| Compound | Symmetry | System | Theory | Computed bandgap energy [eV] |
|---|---|---|---|---|
| Zr₂B | R3m, No. 160 | - | LDA | 0.00 |
| Zr₂TiSiO₈ | Imm2, No. 44 | - | HSE06 | 4.00 |
| RuAl3 | Pmmn | on the lattice of AgAl3 | LDA | 0.00 |
| Rb2Li2CaZnSe4 | C222 | - | GW (G₀W₀@r²SCAN) | 3.78 |